First-principles data

We ran r2SCAN-D4//ωB97X-D3(BJ) on the reaction GeH(SiH3)(g) + e⁻ → Ge(SiH3)(g) + H⁻(g) (remark: not checked against measurements) and found that its E_th (thermochemical, 0 K) is 2.14 eV.